formula & system & functional & remark & N 1s BE vs. amorphous InGaZnO$_4$ VBM (calibrated to one measured line) [eV] \\
\hline
a-Al$_2$O$_3$ on a-InGaZnO$_4$ & added N atom (bonded to 1 Ga at 1.89 Å, 1 Zn at 1.95 Å and 2 In at 2.14 to 2.24 Å; 2.5 Å into the amorphous InGaZnO4 from the interface) at an O vacancy with added N (charge -1; 2.5 Å into the amorphous InGaZnO4 from the interface) in a stack & PBEsol ΔSCF on HSE06 geometries & atoms' shifts narrowly missed their lab check; one small model of the interface; includes a wider rearrangement of the stack & 395.35 \\